First-principles data

[TM] CsAgBr2 [R-3m]: average electron effective mass = 0.31 m_e